{"compound": "individual Cu ad-atom on Cu(111) whose topmost layer has one in four atoms replaced by Pb", "method": "r²SCAN+rVV10", "remark": "the added element's arrangement is assumed", "shortest distance to an Cu atom at the transition state of the lowest-barrier hop [Å]": 2.24, "height h at the TS of the most favorable hop, above the top atom of the clean surface [Å]": 1.02, "Bader partial charge at the lowest-barrier hop's transition state [e]": 0.05, "magnitude of the adatom's Hirshfeld spin moment at the transition state of the lowest-barrier hop [μB]": 0.00}